First-principles data

monoclinic LuO4W (space group P2/c, no. 13), (001) surface, half a layer of O termination above half a layer of O and O
functional: r2SCAN+U
energy of filled surface states above the top of the valence band: 0.32 eV
depth of empty surface states below the conduction band minimum: 0.11 eV
direction-averaged surface stress (tensile positive): 1.6 N/m

Ca6GaN5 (space group P63/mcm), (10-11) surface, ending in CaN over Ca
functional: r²SCAN
energy of filled surface states above the top of the valence band: 0.69 eV
depth of empty surface states below the conduction band minimum: 0.29 eV
direction-averaged surface stress (tensile positive): -0.9 N/m

langasite-type Al3Ca3O14Si2Ta, (10-10) surface, O termination above Ca
functional: r²SCAN
energy of filled surface states above the top of the valence band: 1.14 eV
direction-averaged surface stress (tensile positive): -1.7 N/m

tetragonal Cu2O8Sr5 (space group I4/mmm, no. 139), (101) surface, half a layer of O termination above 2 Sr
functional: r²SCAN
energy of filled surface states above the top of the valence band: 0.33 eV
direction-averaged surface stress (tensile positive): 1.2 N/m

Mg(NH3)(H5BN)2 (space group P21/c), (001) surface, ending in N (out of NH) over half a plane of H, H (out of NH) and HB
functional: r2SCAN+rVV10
energy of filled surface states above the top of the valence band: 2.03 eV
depth of empty surface states below the conduction band minimum: 0.23 eV
direction-averaged surface stress (tensile positive): 0.1 N/m

Ba2Pd(PO4)2 (space group C2/m), (11-1) surface, ending in O over P, O, O, O and Ba
functional: r²SCAN
energy of filled surface states above the top of the valence band: 0.64 eV
direction-averaged surface stress (tensile positive): 0.2 N/m

Li5La5Si4N12 (space group P-4b2), (110) surface, ending in half a plane of La4N4 over N
functional: r²SCAN
energy of filled surface states above the top of the valence band: 0.17 eV
depth of empty surface states below the conduction band minimum: 0.54 eV
direction-averaged surface stress (tensile positive): 1.5 N/m

monoclinic Ba2F8Sn (space group C2/m, no. 12), (20-1) surface, F termination above F and Ba
functional: r²SCAN
energy of filled surface states above the top of the valence band: 0.41 eV
direction-averaged surface stress (tensile positive): 0.3 N/m

orthorhombic CoPSe (space group Pbca, no. 61), (010) surface, Se termination above CoP
functional: r²SCAN
energy of filled surface states above the top of the valence band: 0.22 eV
depth of empty surface states below the conduction band minimum: 0.26 eV
direction-averaged surface stress (tensile positive): 0.4 N/m

Ba3Mn2PtO9 (space group R-3m), (10-11) surface, ending in half a plane of BaO over Ba
functional: r2SCAN+U
energy of filled surface states above the top of the valence band: 0.18 eV
depth of empty surface states below the conduction band minimum: 0.65 eV
direction-averaged surface stress (tensile positive): 0.7 N/m

anhydrite (CaSO4) (space group Cmcm), (100) surface, ending in O over CaSO2
functional: r²SCAN
energy of filled surface states above the top of the valence band: 0.21 eV
depth of empty surface states below the conduction band minimum: 0.21 eV
direction-averaged surface stress (tensile positive): 0.7 N/m

Ba(N3)Cl (space group P21/m), (011) surface, ending in 3 N over Cl
functional: r²SCAN
energy of filled surface states above the top of the valence band: 0.52 eV
direction-averaged surface stress (tensile positive): 0.5 N/m